First-principles data

| compound | functional | Ir height above the topmost atoms of the clean surface [Å] | Ir displacement from the ideal lattice site [Å] | d_min(Ir–Pd) [Å] | QTAIM charge of Ir [e] | largest atomic displacement in the host lattice [Å] |
|---|---|---|---|---|---|---|
| Ir substituting for one Pd atom at a depth of 1.9 Å in Pd(100) | rev-vdW-DF2 | -1.93 | 0.00 | 2.72 | 0.05 | 0.03 |